Computed values

compound & symmetry & theory & remark & top optical phonon [cm-1] \\
\hline
NaMnSi2O6 & C2/c & r2SCAN+U & without LO-TO splitting & 1030 \\